Task: estimate the DFT (PBEsol) result for MgLa2FeSeS5 in P1.
Answer: heat of formation -1.38 eV/atom